Relaxed structures from a DFT study of interstitial Cu in In4AsP3 (P-43m)

They can include metastable forms and reference structures, such as a clean host or a free molecule. Learned potentials proposed many of the starting structures, and made any amorphous part.

A periodic cell (As6CuIn24P18, charge +1), relaxed in r2SCAN+rVV10 with forces of up to 0.10 eV/Å left:
49
Lattice="-5.9341 -5.9341 5.9341 -5.9341 5.9341 5.9341 -5.9341 0 -11.8683" pbc="T T T"
In -7.469 1.47 -7.44
As -5.918 0 -5.958
P -8.891 -3 -5.904
P -8.923 2.942 -5.95
In -10.539 -4.404 -4.413
In -7.422 -1.485 -4.427
In -10.367 1.474 -4.444
P -8.896 0.008 -2.966
P -2.984 -0.012 -2.981
P -11.843 2.991 -3.015
P -11.941 -2.926 -2.929
P -5.909 2.947 -2.946
In -13.352 1.512 -1.622
In -7.441 -4.414 -1.491
In -16.287 -1.492 -1.506
In -10.337 -1.528 -1.534
In -4.426 -1.516 -1.508
In -7.431 1.497 -1.494
In -10.353 4.41 -1.515
P -8.908 -2.957 0.009
As -11.853 0.011 0.004
As -5.924 -0.009 0
As -0.045 -0.009 -0.031
P -8.883 2.977 -0.011
Cu -13.82 1.073 1.072
In -10.36 -4.434 1.497
In -13.357 -1.624 1.497
In -7.437 -1.494 1.503
In -1.536 -1.515 1.481
In -10.323 1.522 1.516
In -4.437 1.5 1.516
In -7.435 4.427 1.518
P -14.826 0.035 2.923
P -5.957 -2.993 2.952
P -8.886 0.004 2.971
P -2.978 -0.028 2.964
P -11.871 2.962 2.958
P -5.923 2.974 2.974
In -7.484 -4.427 4.407
In -10.353 -1.491 4.427
In -4.447 -1.546 4.394
In -7.419 1.503 4.428
P -8.924 -2.978 5.931
As -11.884 -0.011 5.923
As -5.924 -0.033 5.921
P -8.905 2.944 5.92
In -7.477 -1.497 7.407
In -10.386 1.505 7.415
P -8.922 0.005 8.874
